Si0.5Ge0.5(100)-(2×1), with one F on each dimer atom, etch step (*Ge)(*Si)GeF2 + F2(g) → (*Si)GeF3 + *GeF (F2 breaking the Ge-Ge back bond; once the site has reacted with 1 F2), at the Ge that starts bonded to F at 1.72, F at 1.78, Si at 2.40 and Ge at 2.43 Å, whose 2.43 Å bond breaks, 1.22 nm² cell | r2SCAN+rVV10 (remark: one random arrangement of the alloy) | dipole moment change Δμz per cell (z pointing out of the surface, after minus before the step, any volatile product removed) -0.11 e Å
amorphous In-Ga-Zn-O (In:Ga:Zn = 4:1:1), Ga atom (bonded to 5 O; 3.86 Å from the defect) at interstitial H (charge -1; as H on metal; nearest metals Zn at 1.6 Å, In at 2.4 Å, Ga at 2.9 Å, In at 3.0 Å and In at 3.0 Å) | r²SCAN (remark: not checked against measurements; a learned potential made the glass; usually not the lowest form at this charge; without the cell's charged background, about 0.2 eV higher per unit of positive charge; with the core hole its sign may differ) | Ga 1s binding energy shift in the initial-state approximation, relative to the Ga mean in the pristine film 0.15 eV | initial-state contribution to the Ga 1s binding energy shift, referenced to the same atom with no defect present -0.05 eV
interstitial Co in amorphous GeSe, mean over cells' lowest sites | DD-PBE0 on r2SCAN geometries (remark: not checked against measurements; a learned potential made the glass; an electronic state is unsure; charge or spin leaves the guest in some cells) | (+/0) donor level above the valence band 0.49 eV
amorphous In-Ga-Zn oxide (In:Ga:Zn = 1:2:1), O atom (neighbours Ga at 1.81 Å (which has 4 O), Zn at 1.98 Å (4 O), In at 2.06 Å (5 O)), defect-free, quenched sample 5, 1 eV broadening, energy scale calibrated to ZnO's measured peak | r2SCAN with half a core hole (remark: not checked against measurements; a learned potential made the glass) | X-ray absorption cross-section σ at O K-edge peak 1 of 2 0.78 Mb | σ_peak (O K-edge, 2nd of 2 peaks) 1.22 Mb
β-Ga2O3 (C2/m), In on Ga's site next to Mg on Ga's site, charge -1, on the Ga site with 6 O at 1.94 to 2.07 Å, atom: In with 6 O at 2.09 to 2.21 Å, part of the defect | r2SCAN ΔSCF (remark: such values missed their lab check, which had only other elements) | In 3d core-level binding energy shift relative to substitutional In on the Ga site in charge state 0 -0.44 eV | In 3d BE shift due to initial-state effects, relative to the In-on-Ga defect at q = 0 -0.44 eV | final-state contribution to the In 3d core-level shift relative to In on the Ga site in charge state 0 0.00 eV
alpha-calcium fluoride, Ga at the Ca position | DD-RSH-CAM | distance between Ga and its nearest neighbor F in the -3 charge state 2.44 Å | Ga dopant offset from the lattice site at q = -3 0.80 Å
non-crystalline Al₂O₃ layer over a non-crystalline In₃GaZn₂O₈ underlayer, Al atom (bonded to 4 O at 1.73 to 1.83 Å; 2.4 Å from the defect's centre; 0.8 Å into the amorphous Al2O3 from the interface) at an O vacancy with added H (charge +3; 1.2 Å into the amorphous In3GaZn2O8 from the interface) in a stack | HSE (remark: one small model of the interface; includes a wider rearrangement of the stack; atoms move off their sites; the passivant doesn't stay bonded at the defect) | ground-state IAO charge of Al 1.40 e
diffusive transport of thorium along the Σ3[11̄0](111) symmetric tilt GB in iridium (fcc) | r²SCAN (remark: this method missed its lab check) | segregation energy relative to the most stable site in bulk Ir (negative = favourable) -0.21 eV
gaseous TaEtCl4, name: tetrachloro(ethyl)tantalum | G0W0@ωB97X-D3(BJ)//ωB97X-D3(BJ) (remark: not checked against measurements) | negative of the energy of occupied level 19 relative to vacuum, counted from the highest, degenerate levels grouped 25.0 eV | negative of the energy of occupied level 20 relative to vacuum, counted from the highest, degenerate levels grouped 25.5 eV
β-ZrF4(100), ligand transfer F* + GaCl3 → Cl* + GaFCl2, which hands Cl to a top Zr atom (originally bonded to 6 F), 1.54 nm² cell | ωB97M-V//r2SCAN+rVV10 (remark: r2SCAN+rVV10 missed its lab check on barriers; a higher saddle may lie on the way) | activation barrier relative to the adsorbed state 0.48 eV | relative energy of the transition state, with the separated reactants as zero -0.81 eV | reverse activation energy from the adsorbed products 0.09 eV | highest overall barrier between any state and a later state, with the desorption step counted 1.93 eV
the aqueous cleavage of the Si-H bond of SiH(NH2)2-H (a cluster model of hydrogen-rich nitride or polysilazane) by F⁻, 3 further explicit waters, etchant at 1 mol/L, associative path | ωB97M-V/SMD//B3LYP-D4 (remark: this method missed its lab check) | ΔE‡_elec(gas) contribution to ΔG‡ (25 °C) 4.9 kJ mol⁻¹ | implicit solvation term in ΔG‡ (25 °C) 33.6 kJ mol⁻¹ | vibrational zero-point term in the activation Gibbs energy at T = 25 °C -4.4 kJ mol⁻¹ | thermal contribution to the activation enthalpy (excluding zero-point energy) at 25 °C -4.9 kJ mol⁻¹ | activation entropy term −TΔS‡ at 25 °C 59.7 kJ mol⁻¹
reaction Ru(CO)4* → Ru(CO)3* + CO* on Ru/Si-terminated CsCl-type RuSi(110) precovered with 10.3 H per nm², 0.97 nm² cell | r2SCAN+rVV10//rev-vdW-DF2 (remark: the same calculation in rev-vdW-DF2 missed its lab check on clean surfaces' barriers; the layer rearranges into a higher form than its reference, and a lower one may exist; only an estimate, as no saddle converged) | apparent activation energy relative to the gas-phase reactant -3.29 eV
wurtzite gallium nitride, Fe at the Ga position paired with Li at the Ga position, charge -2, spin 5/2, about Cs symmetry, nucleus: Ga with 4 N at 1.93 to 1.96 Å, 3.21 Å from the atom with the most spin, mean of 2 alike | DD-PBE0 on HSE06 geometries (remark: the isotropic part lacks core polarization) | ⁶⁹Ga isotropic hyperfine coupling 8.26 MHz | dipolar hyperfine coupling T(⁶⁹Ga) (A∥ = A_iso + 2T) 0.87 MHz
antiparallel bilayer of H-WTe2 on ZrS2 in AbC BaB stacking, sites lettered from the bottom, anions in capitals, strained to a common lattice | rev-vdW-DF2 (remark: not checked against measurements; rough, as the gap is nearly or fully closed) | potential step ΔV (upper minus lower vacuum) 479.2 mV | rigid-layer shear mode frequency 10.4 1/cm | LB mode frequency (rigid-layer approximation) 31.1 1/cm
amorphous indium-zinc oxide (1:2 In:Zn), O atom (bonded to 1 In and 4 Zn; 2.72 Å from the defect) at an O vacancy (charge 0; the missing O was bonded to 3 Zn; nearest metals Zn at 1.5 Å, Zn at 1.7 Å, Zn at 1.7 Å, Zn at 2.9 Å and Zn at 3.2 Å) | r²SCAN (remark: such values missed their lab check; a learned potential made the glass) | ¹⁷O quadrupolar coupling constant C_Q -1.04 MHz | quadrupole asymmetry parameter η 0.77
uncovered (101̄0) surface of hexagonal wurtzite-type ZnO, ordered monolayer of the phosphonic acid C10H6F17O3P (R-PO(OH)2 → RPO3H* + H*, R = 1H,1H,2H,2H-perfluorodecyl, H* on a surface anion), 2.98 molecules per nm², 1 per cell | rev-vdW-DF2 (remark: not checked against measurements) | reaction energy per molecule relative to the uncoated surface and gas-phase molecules (negative = favorable) -3.97 eV | SAM formation energy per area vs the unfunctionalized surface and gas-phase precursor (favorable when negative) -11.8 eV/nm²
additional germanium atom in an amorphous SiBCN matrix containing 8% hydrogen, mean over cells' lowest sites | DD-PBE0 on r2SCAN geometries (remark: not checked against measurements; the glass is a bond-switching model; the guest binds to a flaw of the glass in some cells; charge or spin leaves the guest in some cells; this method may prefer other sites; a charge between them is left out, as it didn't stay on the guest) | (4+/2+) transition level above the valence band 0.17 eV
amorphous indium-zinc oxide (2:1 In:Zn), O atom (bonded to 4 In; 2.74 Å from the defect) at an O vacancy (charge +2; the missing O was bonded to 3 In; nearest metals In at 2.0 Å, In at 2.5 Å, In at 3.4 Å, In at 3.5 Å and In at 3.7 Å) | HSE06 on r2SCAN geometries (remark: such values missed their lab check; a learned potential made the glass) | ¹⁷O quadrupolar coupling constant C_Q 1.67 MHz
gaseous NbCl5(OMe2), name: pentachloro(dimethyl ether)niobium | PBE0-D3(BJ)//ωB97X-D3(BJ) (remark: not checked against measurements) | IE_v 10.08 eV | adiabatic ionization energy 9.39 eV | EA_vert 2.50 eV | electron affinity (adiabatic) 2.88 eV | anion vertical electron detachment energy (VEDE) 3.11 eV
a free-standing (001) film of 6 cation layers cut from monoclinic (P21/c) ZrO2, 2×1 cell, bare, doped with 2 In for Zr and 1 O vacancy per 54 Å² cell, dopants in the second cation layer | LDA on r2SCAN+rVV10 geometries (remark: the same calculation in r2SCAN+rVV10 missed its lab check; the doped film is only metastable with the dopants in the middle) | ΔE_seg(In) relative to the middle of the film, < 0 if favorable -0.144 eV per In
SiH₃Cl* → SiH₃* + Cl* on Mo₃Si(110), Si-terminated, 3.7 N(CH₃)₂ nm⁻² precoverage, 1.35 nm² cell | optB88-vdW//rev-vdW-DF2 (remark: the same calculation in rev-vdW-DF2 missed its lab check on clean surfaces' barriers; the layer rearranges into a higher form than its reference, and a lower one may exist; the search may have missed a lower arrangement of the layer) | reverse activation energy relative to the separately adsorbed products 0.23 eV | apparent activation energy relative to the gas-phase reactant -0.74 eV | transition-state destabilisation relative to the clean surface, both energies referenced to the gas (positive = less stable) 0.45 eV
α-cristobalite SiO2(101) with 4.9 single silanols per nm², band of the bend of OH bonded to B (mixed with the Si-O stretch of O bonded to B and Si; B-O stretch of O bonded to B and Si; the higher in wavenumber of 2 such; one mode per cell) at the reacting site before the step B-O-H* + HfCl4 → B-O-HfCl3* + HCl (earlier: BCl3 binds at O-H and loses Cl as HCl, then H2O replaces the grafted group's Cl with OH, releasing HCl (twice)), 1.6 nm² cell | r2SCAN+rVV10 | proportion of the band due to the named motion 40 %
amorphous indium-gallium oxide (1:5 In:Ga), O atom (bonded to 1 In and 2 Ga; 3.37 Å from the defect) at an O vacancy (charge +2; the missing O was bonded to 3 Ga; nearest metals Ga at 2.2 Å, Ga at 2.3 Å, Ga at 2.3 Å, Ga at 3.4 Å and In at 3.4 Å) | r²SCAN (remark: not checked against measurements; a learned potential made the glass; without the cell's charged background, about 0.2 eV higher per unit of positive charge; with the core hole its sign may differ) | O 1s binding energy shift in the initial-state approximation, relative to the O mean in the pristine film -0.56 eV | initial-state contribution to the O 1s binding energy shift, referenced to the same atom with no defect present 0.19 eV
CHCCHCC on Al/Ir-terminated IrAl(110) with 15.6 preadsorbed Al atoms/nm², 1.02 nm² cell | rev-vdW-DF2 (remark: this method missed its lab check on clean surfaces; the surface itself rearranges) | formation energy ΔEf with respect to gaseous CH₄ and H₂ 7.31 eV | shift in adsorption energy vs. the clean surface (positive if weaker) 0.28 eV
W(OH)₃Br₂ + H₂O → W(OH)₄Br + HBr (gas-phase protonolysis) | transition-state theory with Eckart tunneling on r2SCAN-D4//ωB97X-D3(BJ) (remark: the same calculation in ωB97M-V missed its lab check on rates; strong spin-orbit coupling is left out) | common logarithm of the high-pressure limiting rate coefficient in cm³ molecule⁻¹ s⁻¹ at 100 °C -12.1 | common logarithm of the high-pressure limiting rate coefficient in cm³ molecule⁻¹ s⁻¹ at 200 °C -12.3 | common logarithm of the high-pressure limiting rate coefficient in cm³ molecule⁻¹ s⁻¹ at 300 °C -12.6 | common logarithm of the high-pressure limiting rate coefficient in cm³ molecule⁻¹ s⁻¹ at 400 °C -12.8
AbC AbC → AbC BcA sliding path of parallel bilayer MgCl₂, sites lettered from the bottom, anions in capitals | DFT-LDA (remark: not checked against measurements; the LDA lacks long-range dispersion) | interlayer binding energy for AbC AbC stacking 6.59 meV Å⁻²
hydroxylated bixbyite In2O3(111), with 3.4 bridging OH per nm², F atom (in F5W; bonded to W; F-W 1.84 Å; one of 2 alike) of the adsorbed product of the step O-H* + WF6 → O-WF5* + HF, coverage 0.56 per nm² | r2SCAN on r2SCAN+rVV10 geometries (remark: the product may have lower forms; less sure, as electrons probably drifted into a level that the hole pulls down) | Bader charge of F with the core hole (hole charge included) 0.06 e | core-hole-induced increase in the adsorbate's Bader electron count (overestimates CT) 0.36
interstitial H near the β-Ga₂O₃(2̄01)/a-SiO₂ interface, 5.9 Å into the amorphous SiO2 from interface 2, bonded to 1 O at charge +1, bonded to 1 Si at charge -1, Fermi level at the VBM of β-Ga2O3, against H2 molecules | HSE (remark: one site in one model; includes a wider rearrangement of the stack; not converged with the cell's size; not checked against measurements) | ΔEf, charge state -1 4.04 eV
gas-phase abstraction Ti(CH3CH(CH3)O)4 + CH3 → Ti(CH3CH(CH3)O)3(CH3C(CH3)O) + CH4 | PBE0-D3(BJ)//ωB97X-D3(BJ) (remark: the same calculation in ωB97M-V missed its lab check on transition metals' reaction enthalpies) | 298 K reaction enthalpy -68.1 kJ mol⁻¹
am-InGaZnO₄, Ga atom (bonded to 4 O; 2.96 Å from the defect) at an O vacancy with one H 3.5 Å away (charge -1; as H on metal; the missing O was bonded to 3 In and 1 Ga; the metals nearest to the vacant site are In at 1.6 Å, In at 1.8 Å, In at 2.2 Å, Zn at 3.5 Å and Ga at 3.6 Å) | r²SCAN (remark: not checked against measurements; a learned potential made the glass; metals trap two of the electrons, and in HSE06 such forms are almost never as stable as charge +1; without the cell's charged background, about 0.2 eV higher per unit of positive charge; with the core hole its sign may differ) | Ga 1s binding energy shift in the initial-state approximation, relative to the Ga mean in the pristine film -0.28 eV | initial-state contribution to the Ga 1s binding energy shift, referenced to the same atom with no defect present -0.10 eV
amorphous indium-gallium oxide (1:2 In:Ga), O atom (bonded to 1 In and 2 Ga; 3.09 Å from the defect) at interstitial H (charge -1; as H on metal; nearest metals Ga at 1.5 Å, Ga at 2.8 Å, Ga at 3.0 Å, Ga at 3.3 Å and In at 3.4 Å) | r²SCAN (remark: such values missed their lab check; a learned potential made the glass; usually not the lowest form at this charge) | ¹⁷O quadrupolar coupling constant C_Q 4.81 MHz | quadrupole asymmetry parameter η 0.32
hydroxylated monoclinic HfO2(-111), with 2.3 terminal OH and 2.3 bridging OH per nm², C atom (in C5H7O2; bonded to 3 H and C; one of 2 alike) of reacted acetylacetone (enol) (split into C5H7O2 (on Hf) and H (on O)), coverage 0.76 per nm² | PBEsol ΔSCF on r2SCAN+rVV10 geometries (remark: not checked against measurements; other products may be lower) | C 1s chemical shift relative to C bonded to 3 H and C in gas-phase Hacac, mean of 2 such atoms -0.72 eV